Calculated properties

At the transition-state theory on r2SCAN+rVV10 (no better than guessing on published processes) level, the initial uptake of (cyclopentadienyl)tris(dimethylamido)hafnium after the inhibitor C6H6 (100 Pa; a full layer wherever it stays) on bare Ru(0001) as against amorphous HfO2 with 6.7 × 10¹⁴ OH/cm² (10 Pa precursor partial pressure) (remark: this method missed its lab check on sticking probabilities; first steps on ideal surfaces, not a film's selectivity; one patch of a glass that a learned potential made; this approach missed its lab check on selectivity; uptake on Ru(0001) is rough) shows a log10 of the uptake rate on Ru(0001) over that on HfO2 (150 °C) of -21.3 and a log10 of the uptake rate on Ru(0001) over that on HfO2 (250 °C) of -19.3.